Relaxed structures from a DFT study of the reaction NiCl2* → NiCl* + Cl* on Ni-terminated δ-Ni2Si(100) (axes b < a < c) precovered with 9.6 O per nm²

They can include metastable forms and reference structures, such as a clean host or a free molecule. Learned potentials proposed many of the starting structures, and made any amorphous part.

A slab (Ni48O10Si24), relaxed in rev-vdW-DF2 with the first 32 atoms held:
82
Lattice="10.2355 0 0 -0.551 10.2207 0 0 0 22.5" pbc="T T F"
Ni 0.311 1.679 6
Ni 7.85 4.234 6
Ni 5.154 6.789 6
Ni 2.457 9.344 6
Ni 4.737 0.949 6.646
Ni 2.041 3.504 6.646
Ni 9.58 6.059 6.646
Ni 6.883 8.614 6.646
Si 9.008 0.055 6.872
Si 6.311 2.61 6.872
Si 3.615 5.165 6.872
Si 0.918 7.72 6.872
Si 2.542 1.332 7.232
Si -0.155 3.887 7.232
Si 7.384 6.443 7.232
Si 4.687 8.998 7.232
Ni 8.507 2.226 7.459
Ni 5.81 4.782 7.459
Ni 3.114 7.337 7.459
Ni 0.417 9.892 7.459
Ni 6.777 0.401 8.104
Ni 4.081 2.956 8.104
Ni 1.384 5.511 8.104
Ni 8.923 8.067 8.104
Ni 0.762 2.154 8.508
Ni 8.3 4.709 8.508
Ni 5.604 7.264 8.508
Ni 2.907 9.819 8.508
Ni 9.268 0.329 9.154
Ni 6.571 2.884 9.154
Ni 3.874 5.439 9.154
Ni 1.178 7.994 9.154
Si 2.275 3.749 9.294
Si 7.131 8.851 9.322
Si 4.998 1.208 9.529
Si 9.813 6.319 9.552
Si 0.685 10.189 9.707
Si 8.785 2.488 9.774
Si 6.056 5.081 9.763
Si 3.42 7.621 9.75
Ni 0.094 4.138 9.944
Ni 2.806 1.628 10.012
Ni 4.979 9.266 9.998
Ni 7.638 6.696 10.087
Ni 1.803 5.961 10.493
Ni 9.332 8.541 10.478
Ni 7.285 0.855 10.61
Ni 4.535 3.428 10.599
Ni 2.555 9.468 10.825
Ni 7.833 4.274 10.904
Ni 0.424 1.726 10.976
Ni 5.308 6.917 11.054
Ni 2.072 3.645 11.572
Ni 7.045 8.79 11.582
Ni 4.716 0.779 11.805
Si 3.65 5.34 11.849
Si 0.828 7.612 11.78
Si 6.294 2.518 11.883
Ni 9.59 5.767 11.874
Ni 0.559 9.849 12.047
Ni 3.058 7.485 12.078
Ni 8.537 2.371 12.178
Si 9.217 0.059 12.27
Ni 5.929 4.871 12.314
Si 1.871 1.617 12.848
Si 6.857 6.863 12.872
Ni 9.168 8.118 12.861
Ni 1.604 5.739 12.995
Ni 6.949 0.484 13.133
Ni 3.986 3.208 13.091
O 9.228 3.921 13.058
O 3.469 1.446 13.233
O 6.048 3.155 13.389
Si 0.58 3.826 13.368
O 4.267 5.009 13.385
O 8.369 6.54 13.426
O 4.817 9.887 13.451
O 8.675 0.976 13.562
Si 4.626 8.285 13.571
O 3.179 7.76 14.001
O 1.046 2.404 14.1
O 5.956 7.504 14.135
